Calculated properties

trigonal Cr$_2$SiMoC$_4$ (P3m1, No. 156) was studied in DFT-r2SCAN, where its density of states within about 0.2 eV of the Fermi energy equals 0.363 states/eV per atom, its spin polarization near E$_F$ equals 67.79 % and its maximum site-projected spin moment equals 1.950 μB.
tetragonal Sn$_4$CdTe$_5$ (I4, No. 79) was studied in vdW-DF3-opt1, where its density of states within about 0.2 eV of the Fermi energy equals 0.097 states/eV per atom.